Task: estimate the r2SCAN+rVV10 result for Mo(CO)6 adsorbed on a full inhibitor layer of ethanol (bound by EtOH → C2H5O* + ½ H2; 5.9 per nm²), less one molecule per cell, on bare Mo(110) slab (cell footprint 1.54 nm²) (remark: the adsorbed molecule has taken so much charge that it has all but reacted; the inhibitors move aside, over an unknown barrier; the reference layer relaxed to a lower form).
Answer: minimum C(molecule)–Mo(surface) distance 2.05 Å, precursor Mo height above the top non-hydrogen atom of the undisturbed layer -1.2 Å and q_Bader of the adsorbed molecule -3.94 e